Simulation summary

r2SCAN+DMFT at 600 K with a fixed double counting, paramagnetic run on TaCo6Zn in Fm-3m, double counting: fixed, bands: r2scan, kelvin: 600 finished: charge gap of the paramagnetic DMFT solution = 0.0 eV